Task: estimate the r2SCAN result for Ba3SrSn2O6 (barium strontium tin oxide) [#164].
Answer: electron effective mass 0.59 m_e

Task: estimate the PET-OMat-S (machine-learned potential) result for Ti2WMoC4 (titanium tungsten molybdenum carbide) [#12].
Answer: bulk modulus 294 GPa

Task: estimate the HSE06+D3 result for GeBr3 [#148] (same cell size and shape as GeI3).
Answer: calculated band gap 3.90 eV

Q: What does rVV10 give for TiPt3S8 (titanium platinum sulfide) [#12]?
A: The hole mass (harmonic mean over directions) is 0.848 m_e.

Q: What does PBEsol give for the W-Mo-Cu-Al compound W3MoCu2Al10 [#123] (+1% (001) biaxial strain)?
A: The volume is 14.7 Å³/atom.

Q: What does M11 give for Ag2CdSnTe4 (silver cadmium tin telluride) [#121] (ε_[001] = -1%, uniaxial)?
A: The calculated band gap is 4.51 eV.

Q: What does r2SCAN give for Pb3CdSSe3 [#99] ((001) in-plane biaxial strain of +1%, no out-of-plane cell relaxation)?
A: The mean distance to the nearest neighbour is 2.886 Å, the shortest distance from Cd to its first shell of neighbours is 2.715 Å and the longest distance from Cd to its first shell of neighbours is 3.049 Å.

Task: estimate the r2SCAN result for the Pt-Pd compound Pt4Pd5 [#139].
Answer: volume 15.3 Å³/atom

Q: What does HSE06 give for TiSnSe4 (titanium tin selenide) [#44]?
A: The calculated smallest direct gap is 0.985 eV.

Q: What does r2SCAN give for SrLu2HfO6 (strontium lutetium hafnium oxide) [#148]?
A: The hole mass (harmonic mean over directions) is 3.257 m_e.

Q: What does PBEsol give for Hf3TaAl2C2 (hafnium tantalum aluminum carbide) [#187]?
A: The volume is 15.7 Å³/atom.

Task: estimate the rVV10 result for NpO2F2 [#166] (ε_[11-20] = +2%, uniaxial) (remark: without LO-TO splitting).
Answer: highest zone-center phonon 914 cm-1

Task: estimate the LC-ωPBE result for Se [#15] (-0.5% (001) biaxial strain).
Answer: calculated band gap 6.72 eV
Experimentally, unstrained Se (P3121) has a band gap of 1.86 eV.

Task: estimate the HSE06 result for LuCuP2 (lutetium copper phosphide) [#129].
Answer: density of states within about 0.2 eV of the Fermi level 0.141 states/eV per atom

Q: What does PBEsol give for Zn2Sn2BiAsSb2 [P1] (+1.2% uniaxial strain along [001])?
A: The lattice constant a is 6.169 Å, the lattice constant b is 6.220 Å, the lattice constant c is 7.724 Å, the density is 6.136 g/cm³, the mean distance to the nearest neighbour is 2.583 Å and the shortest distance from Sn to its first shell of neighbours is 2.667 Å.

Q: What does rev-vdW-DF2 give for VSe2 [R-3m] (on the lattice of SnSe2)?
A: The calculated band gap is 0.00 eV.

Task: estimate the PBEsol result for the Hf-Co-Ga compound HfCo4Ga3 [#139].
Answer: density 10.53 g/cm³, mean distance to the nearest neighbour 2.495 Å, lattice constant a 3.999 Å, lattice constant c 12.29 Å and mean distance from the Hf site to its 8 nearest neighbours 2.579 Å

Task: estimate the r2SCAN result for epsilon-Ni3N (ε_[1-100] = +0.5%, uniaxial).
Answer: lattice constant a 4.587 Å, lattice constant c 4.234 Å, density 8.209 g/cm³, mean distance to the nearest neighbour 1.864 Å, shortest distance from Ni to its first shell of neighbours 1.863 Å and longest distance from Ni to its first shell of neighbours 1.867 Å
When unstrained Ni3N (P6322) is measured, a = 4.622, c = 4.306 Å. When unstrained Ni3N (hexagonal, P6322) is measured, the density is 7.66 g/cm³.

Q: What does PBEsol give for Fe6InSi (iron indium silicide) [#166] (FM)?
A: The formation energy is -0.07 eV/atom.

Task: estimate the HSE06+D3 result for C16H8N2 [#2] (at 4 GPa).
Answer: longest distance from N to its first shell of neighbours 1.155 Å and change in volume -17.49 %

Task: estimate the optPBE-vdW result for BeCd6S7 (beryllium cadmium sulfide) [#146].
Answer: formation energy -0.79 eV/atom

Task: estimate the LDA+U result for BaNiTe2O8 [#148] (parallel spin alignment).
Answer: magnetic moment 0.17 μB/atom

Q: What does PET-OMAD-S (machine-learned potential) give for the Ti-Ir-Cu compound TiIrCu4 [#216]?
A: The shear modulus (Hill average) is 69.42 GPa, the Young's modulus (Hill average) is 186.1 GPa, the elastic constant C11 is 303.0 GPa, the elastic constant C12 is 139.4 GPa, the elastic constant C44 is 62.18 GPa and the Poisson's ratio (Hill average) is 0.340.

Q: What does r2SCAN give for Sr2BiSbO6 [#148] (same cell size and shape as Ca2BiSbO6)?
A: The onset of strong absorption (10 per μm) is 3.567 eV, the reflectance at 589 nm is 14.46 %, the refractive index at 589 nm is 2.227, the extinction coefficient at 589 nm is 0.000, the refractive index at 193 nm is 2.104 and the extinction coefficient at 193 nm is 0.835.

Q: What does AM05 give for the Fe-Rh-Au-Ga compound FeRh4AuGa2 [#123]?
A: The magnetic moment is 0.59 μB/atom.

Task: estimate the optB88-vdW result for the U-Sn compound USn [#123].
Answer: calculated band gap 0.00 eV

Q: What does LDA give for the Au-Sn-Bi compound Au2SnBi [#8] (remark: doubtful)?
A: The density of states within about 0.4 eV of the Fermi level is 0.386 states/eV per atom.

Q: What does r2SCAN give for Pt3Ni2 [P-1] (spins alternating (100) planes)?
A: The calculated band gap is 0.00 eV.

Q: What does PBEsol+DMFT give for YCoNi3Sn6 [Cm] (-3% biaxial strain in the (001) plane, other dimensions held)?
A: The largest lasting moment of a d shell in the paramagnet is 0.107 μB, the largest instantaneous moment of a d shell is 1.313 μB and the mass enhancement of the quasiparticles is 1.146.

Q: What does r2SCAN give for ZrTiVN3 [P3m1] (-3% biaxial strain in the (11-20) plane)?
A: The volume is 9.7 Å³/atom.

Task: estimate the TM result for the Ta-Co-Ni-Ga compound Ta2Co8NiGa [#156].
Answer: magnetic moment 0.56 μB/atom

Task: estimate the WC result for the Hf-Pd-Sn compound HfPd4Sn3 [#166].
Answer: formation energy -0.54 eV/atom